Computed values

| Crystal | Case | Method | Remark | Result |
|---|---|---|---|---|
| an extra Bi atom in amorphous Si3N4 | charge -1, mean over cells' lowest sites | r²SCAN | a learned potential made the glass; the guest binds to a flaw of the glass in some cells | net Bader charge of Bi 0.97 e; net spin magnetization 0 Bohr magnetons |
| Bi/1T-ZrS$_{2}$ monolayer with one upper-face S monovacancy (one Bi atom, no substrate) | adsorbed from above | r2SCAN+rVV10 | - | net Bader charge of Bi -0.40 e; Hirshfeld spin moment of Bi 0.52 Bohr magnetons; net spin magnetization 1 Bohr magnetons; minimum Bi–Zr separation 3.06 angstrom |